{"compound": "Fe1 Ni9 Si2", "space_group": "P4/mmm, no. 123", "method": "r2SCAN", "nearest neighbours (Ni–Ni) [Å]": 2.44, "nearest neighbours (Ni–Si) [Å]": 2.45, "nearest neighbours (Fe–Ni) [Å]": 2.47}